compound & space group & method & result \\
\hline
hafnium zinc oxide (Hf₆Zn₆O) & Fd-3m, No. 227 & r2SCAN & absorption cross section per unit volume of a small sphere in water from 400 to 700 nm 15 μm²/μm³; absorption cross section per unit volume of a small sphere in water from 700 to 1350 nm 5.5 μm²/μm³ \\
PtZnAl₂ intermetallic & Cmcm, No. 63 & r2SCAN & DOS at E_F 0.22 per eV per atom \\
Nb3VSe6 & P6322 & r2SCAN & average volume of niobium atoms by Bader partitioning 14.5 Å³; average volume of vanadium atoms by Bader partitioning 10.8 Å³; average volume of selenium atoms by Bader partitioning 24.8 Å³ \\
Ba₃Pb(BO₃)₃ & R-3, No. 148 & r2SCAN & formation energy -2.70 eV atom⁻¹ \\
ScNbCr₄ intermetallic & F-43m, No. 216 & r2SCAN & net spin moment 0.00 μB/atom \\
Zr₂Rh₄In₃ intermetallic & C2/m, No. 12 & r2SCAN & zz component of the Zr electric-field-gradient tensor in its principal axis system 5.85 ×10²¹ V/m²; (V_xx − V_yy)/V_zz at the Zr site 0.19; magnitude of C_Q(Zr) 24.9 MHz; max. NQR freq. (Zr) 7.41 MHz \\
sodium manganese chromium selenide (Na₄Mn₃CrSe₈) & R-3m, No. 166 & r2SCAN & average volume of sodium atoms by Bader partitioning 9.5 Å³; average volume of manganese atoms by Bader partitioning 11.4 Å³; average volume of chromium atoms by Bader partitioning 10.8 Å³; average volume of selenium atoms by Bader partitioning 32.1 Å³ \\
LiSiF5 & C2/c & r2SCAN shifted to the HSE06 gap & refractive index extrapolated to infinite wavelength 1.32; electronic dielectric constant 1.73; n at 589 nm 1.32; double refraction at long wavelengths 0.004; double refraction for 589 nm light 0.004; Abbe number 150 \\